Calculated properties

Within r²SCAN+rVV10, a surface Ni atom (bonded to 4 Si, and to Cl of the adsorbate; 0.2 Å above the adsorbate-free surface's top heavy atom) beside intact adsorbed AlCl3 on clean NiSi(010) slab (Miller indices referred to the Pnma cell with b shortest) (coverage 0.89 per nm²) (remark: the thin slab distorts; the surface is metastable, as it has a lower form) is found to have a shortest Ni-Si bond distance of 2.24 angstrom, a max. Ni-Si bond distance of 2.37 angstrom and a substrate–adsorbate bond distance d(Ni–Cl) of 2.38 angstrom.